Calculations on the (10-10) surface of HfNiAuAl in P-3m1 (11.0 Å film) with PBEsol yield a density of states N(E) averaged over approximately EF ± 0.2 eV of 0.625 states/eV per atom.
Calculations on SrIn2I4 in C2/m with SevenNet-0 (machine-learned potential) yield a cell volume per atom of 46 A^3/atom.
With r2SCAN, we obtain for cadmium indate in I4₁/amd a length of lattice vector a of 6.524 Å and a cell parameter along the c axis of 9.223 Å.
Calculations on Hf replacing Ta in 2H-tantalum diselenide (1 in 8) with HISS (remark: doubtful: the cells may differ in a second way, such as a distortion that only some of them made, so their differences needn't come from the stated change) yield a density of states N(E) averaged over approximately EF ± 0.4 eV of 0.341 states/eV per atom.
With PBEsol, we obtain for Pt₄NiAlCo₄ in Cmmm a polycrystalline Poisson's ratio ν (Hill average) of 0.289, an isotropic aggregate VP of 5.153 km/s, a transverse wave speed cT in a polycrystalline solid of 2.808 km/s and a Debye temperature (elastic) of 399.9 K.
Calculations on Si substituting for Ge (site 1 of 2) in ZrTiGe2O8 in P2 (1 in 4) with PET-OMat-S (machine-learned potential) yield a substitutional energy of -2.8 eV.
Calculations on Pd₄CuSn(100) surface in C2/m (9.0 Å film) with LDA yield a vacuum work function of 5.1 eV.
With PBEsol, we obtain for a neutral O vacancy (site 4 of 4) in WTiO4 in P21 (24-atom cell, from the pure elements) a formation enthalpy of 4.8 eV.
Experimentally, MnAl (τ, P4/mmm) has an ordered moment of 1.94 μB (for Mn). Calculations on manganese aluminum in I4₁/amd with PBEsol+SOC yield a density of states N(E) averaged over approximately EF ± 0.2 eV of 0.689 states/eV per atom, a maximum spin magnetic moment on a single atom of 2.599 μ_B and a highest atom-resolved orbital moment mL in absolute value of 0.015 μ_B.
Calculations on a thin film exposing the (001) face of MgZrN₂ (about 11 Å thick ({11-20} on the underlying hexagonal axes), with Ca for the outermost Mg) with HSE06 yield a theoretical minimum vertical band gap of 2.131 eV.
Calculations on neutral antisite Hf on the Ru sublattice in HfRuPtSi₂ in I4̄m2 (45-atom cell) with r2SCAN yield a mean radial displacement of the defect's first coordination shell (positive outward) of 0.208 Å and a maximum host-atom displacement Δr_max of 0.208 Å.
With SevenNet-0 (machine-learned potential), we obtain for manganese diantimonide in Pa3̄ an isotropic aggregate VP of 3.410 km/s, a transverse wave speed cT in a polycrystalline solid of 1.845 km/s and a Debye temperature (elastic) of 220.9 K.
Calculations on ZrTi3Ni8 in Immm with PET-OMat-S (machine-learned potential) yield an isotropic shear modulus μ (Hill approximation) of 42.27 GPa, a Hill Young's modulus EH of 116.7 GPa, a highest Γ-point phonon frequency of the simulation cell of 272.1 cm-1, a polycrystalline Poisson's ratio ν (Hill average) of 0.380, an isotropic aggregate VP of 5.390 km/s and a transverse wave speed cT in a polycrystalline solid of 2.370 km/s.
Calculations on a nanosheet of ordered HfS₁.₅Se₀.₅ in Pm (1 layer) with MGGAC yield a hole effective mass (harmonic mean over directions) of 0.274 m₀.
With OFR2, we obtain for ordered PtGe₀.₅Si₀.₅ in Pmc2₁ (remark: doubtful: it includes the strain energy of another functional's geometry) an E_form of -0.6 eV/atom.
With PBEsol, we obtain for neutral antisite Sc on the Rh sublattice (4-fold site) in Sc₂Rh₅CuB₂ in P4/mbm (40-atom cell) a density of states N(E) averaged over approximately EF ± 0.4 eV of 0.465 states/eV per atom.
Calculations on RbTlCdSe2 in C2/m with PET-OMat-S+D3(BJ) (machine-learned potential) yield a cell volume per atom of 33 A^3/atom.
With r2SCAN, we obtain for Rb₂Tl₃AgO₂S in Pmm2 a cell volume per atom of 30 A^3/atom.
With PET-MAD-S 1.6 (machine-learned potential), we obtain for Ag₅AuCu₁₀ in Immm an E_form of 0.1 eV/atom.
Calculations on La substituting for Hf in HfZr2S4Se2 in P3m1 (1 in 4) with rVV10 (remark: doubtful) yield a substitutional energy of 0.6 eV.
With HSE06, we obtain for Sn replacing Ca in orthorhombic CaGe₂O₅ (1 in 4) a length of lattice vector a of 7.407 Å, a length of lattice vector b of 8.292 Å, a cell parameter along the c axis of 5.755 Å, an average of the 8 shortest interatomic distances from the doping site of 2.507 Å and a volume change per atom of 1.751 %.
Calculations on a neutral N interstitial in CaNi8 in I4/mmm (27-atom cell) with r2SCAN yield a maximum host-atom displacement Δr_max of 0.182 Å.
Calculations on the (11-20) surface of Co3PdNi in R3m (8.9 Å film) with r2SCAN yield a net magnetization of 1.3 μ_B/atom.
Calculations on ZrPd₂Ag(110) surface in P4/mmm (9.7 Å film) with r2SCAN yield a surface energy per unit area of 1.3 J/m^2.